First-principles data

We ran PBE0-D3(BJ) on the gas-phase reaction Hf(NHMe)(OMe)3 → Hf(OMe)3 + NHMe and found that its Hf-N distance to the leaving ligand in the reactant is 2.032 Å, its total Wiberg-Mayer bond order to the leaving ligand is 0.97, its relaxed force constant of the bond that breaks is 311 N/m, its Bader charge on the leaving ligand in the reactant is -0.61 e and its electronic dissociation energy to unrelaxed fragments is 414 kJ/mol.
When the gas-phase reaction Hf(NCO)(NMe2)3 → Hf(NMe2)3 + NCO is calculated with PBE0-D3(BJ), the Hf-N distance to the leaving ligand in the reactant is 2.074 Å, the total Wiberg-Mayer bond order to the leaving ligand is 0.72, the relaxed force constant of the bond that breaks is 260 N/m, the Bader charge on the leaving ligand in the reactant is -0.75 e and the electronic dissociation energy to unrelaxed fragments is 562 kJ/mol.
When the gas-phase reaction Hf(NMe2)4(py) → Hf(NMe2)4 + pyridine (py: pyridine) is calculated with PBE0-D3(BJ), the Hf-N distance to the leaving ligand in the reactant is 2.507 Å, the total Wiberg-Mayer bond order to the leaving ligand is 0.25, the relaxed force constant of the bond that breaks is 56 N/m, the Bader charge on the leaving ligand in the reactant is 0.02 e and the electronic dissociation energy to unrelaxed fragments is 93 kJ/mol.
We ran PBE0-D3(BJ) on the gas-phase reaction Hf(NMe2)3(NC4H8) → Hf(NMe2)3 + NC4H8 (NC4H8: pyrrolidino) and found that its Hf-N distance to the leaving ligand in the reactant is 2.039 Å, its total Wiberg-Mayer bond order to the leaving ligand is 0.94, its relaxed force constant of the bond that breaks is 291 N/m, its Bader charge on the leaving ligand in the reactant is -0.62 e and its electronic dissociation energy to unrelaxed fragments is 409 kJ/mol.
When the gas-phase reaction HfCl3(NMe2) → HfCl3 + NMe2 is calculated with PBE0-D3(BJ), the Hf-N distance to the leaving ligand in the reactant is 1.970 Å, the total Wiberg-Mayer bond order to the leaving ligand is 1.11, the relaxed force constant of the bond that breaks is 378 N/m, the Bader charge on the leaving ligand in the reactant is -0.48 e and the electronic dissociation energy to unrelaxed fragments is 425 kJ/mol.
We ran PBE0-D3(BJ) on the gas-phase reaction HfCl4(NHMe2) → HfCl4 + HNMe2 and found that its Hf-N distance to the leaving ligand in the reactant is 2.419 Å, its total Wiberg-Mayer bond order to the leaving ligand is 0.33, its relaxed force constant of the bond that breaks is 84 N/m, its Bader charge on the leaving ligand in the reactant is 0.08 e and its electronic dissociation energy to unrelaxed fragments is 154 kJ/mol.
We ran PBE0-D3(BJ) on the gas-phase reaction Hf(NMe2)3(NEt2) → Hf(NMe2)3 + NEt2 and found that its Hf-N distance to the leaving ligand in the reactant is 2.038 Å, its total Wiberg-Mayer bond order to the leaving ligand is 0.95, its relaxed force constant of the bond that breaks is 292 N/m, its Bader charge on the leaving ligand in the reactant is -0.61 e and its electronic dissociation energy to unrelaxed fragments is 415 kJ/mol.
We ran PBE0-D3(BJ) on the gas-phase reaction Hf(NMe2)3(NiPr2) → Hf(NMe2)3 + NiPr2 and found that its Hf-N distance to the leaving ligand in the reactant is 2.035 Å, its total Wiberg-Mayer bond order to the leaving ligand is 0.97, its relaxed force constant of the bond that breaks is 296 N/m, its Bader charge on the leaving ligand in the reactant is -0.60 e and its electronic dissociation energy to unrelaxed fragments is 423 kJ/mol.